First-principles data

Li3LaN2 in Ia-3, #206 by PBE0 => net spin moment 0.0 μ_B/atom
PdRuSbTe3 (100) in Pm, #6 by r²SCAN+rVV10 => E_surf 0.7 J/m2
NaPb2BiSe2S2 in R-3m, #166 by r²SCAN+rVV10 => bulk modulus B 44 GPa
Ta4Ni2Pt3 in Cmmm, #65, neutral Ni vacancy (VNi), Ni-rich by r²SCAN => ΔE_f 1.9 eV
nickel gallate (NiGa2O4) in P2_1/m, #11 by r²SCAN+U (remark: with most of the surface rearranged) => average surface energy γ_avg of the Wulff particle 0.91 J/m2, proportion of the equilibrium particle surface occupied by the dominant facet type 55 %, Wulff shape flatness 1.62, elongation of the Wulff polyhedron 1.04, sphericity of the Wulff shape 0.78, formation energy of a 5 nm nanoparticle -1.813 eV/atom
Cd3ZnS4 in P-43m by r²SCAN => atomic volume 24 Å³ per atom
Mn4Co5Ga in P4/mmm, #123 by r²SCAN => bulk modulus B 191 GPa
Li4CaMg4 in I4/mmm, #139 by r²SCAN => net spin moment 0.0 μ_B/atom
Pb5Ir3O14 in R-3m, #166 by r²SCAN => net spin moment 0.0 μ_B/atom
BeSe in P42/mnm by r²SCAN+rVV10 => crystal density 4.09 g/cc, energy of cohesion 4.17 eV/atom; vs experiment: BeSe (F-43m): cohesive energy 725 kJ/mol (heats of formation); BeSe (sphalerite, F-43m): density 4.315 g/cm³
AgSbSiO5 in Pnna, #52 by the study of doping limits (r²SCAN, against HSE06's band edges) => n-type doping limit below the conduction band minimum 0.96 eV
BaMn4FeGe2Sb in P4/mmm by r²SCAN => E_surf for the lowest-energy termination of the most easily formed face 0.59 J/m2, work function Φ for the most stable facet and termination 1.23 eV
Ba3AlO3NH2 in Pnma, #62 by HSE => calculated band gap 4.6 eV
CoNb2S6 in P-3m1, #164 by r²SCAN+rVV10 => enthalpy of formation -0.9 eV/atom
PbTiSnO6 in P2_1/c, #14 by r²SCAN+rVV10 => rigidity modulus 77 GPa, elastic modulus (E) 202 GPa
MnTaTe in F-43m, #216 by r²SCAN => crystal density 11.51 g/cc, E_hull (compound itself excluded from the hull) 431 meV atom⁻¹, energy of cohesion 4.46 eV/atom
ZnBeS2 in Cm, #8 by r²SCAN => E_hull (compound itself excluded from the hull) 23 meV atom⁻¹
TaAu12 (111) in Im-3, #204 by r²SCAN => work function Φ 5.1 eV
Li3IrPd4Cd4In4 in P-43m by r²SCAN+rVV10 => bulk modulus B 109 GPa
NiCo3Sn6Te6 (001) in P1, #1 by r²SCAN => E_surf 0.6 J/m2
Ca9Sb2Te6 in P-31m, neutral Te vacancy by r²SCAN+rVV10 => change in total supercell magnetisation on introducing a vacancy 0.00 Bohr magnetons
CuScW2O8 (010) in C2/c, #15 by r²SCAN => E_vac − E_VBM 5.0 eV
CsTaW3O12 in R-3, #148 by HSE => enthalpy of formation -2.3 eV/atom
YAlGeO5 in Pbam by HSE => B (HSE06) 197 GPa, shear modulus calculated with the HSE06 hybrid functional 107 GPa, HSE06 Young's modulus 273 GPa
cobalt(III) oxide (Co2O3) in C2/m, #12 by r²SCAN+U => crystal density 5.66 g/cc, E_hull (compound itself excluded from the hull) 115 meV atom⁻¹; vs experiment: Co2O3 (phase not stated): density 5.18 g/cm³ (given as specific gravity)
TiW2O6 in P21/c by r²SCAN => atomic volume 11 Å³ per atom
BaSrCa5Bi2SiO6 in Cmcm by r²SCAN => atomic volume 21 Å³ per atom
ThGeSe in I4/mmm, #139 by r²SCAN => atomic volume 24 Å³ per atom
BaSrCuSF3 in P4/nmm by r²SCAN => atomic volume 18 Å³ per atom
LaTeF in P6_3/mmc, #194 by the study of doping limits (r²SCAN+rVV10, against HSE06's band edges) => E_F − E_V at the p-type doping limit 0.55 eV
Ti4Ir7Ge6 (111) in Im-3m, #229 by r²SCAN => E_surf 1.7 J/m2
HfNb3Se2 in C2/m by r²SCAN+rVV10 => rigidity modulus 51 GPa, elastic modulus (E) 129 GPa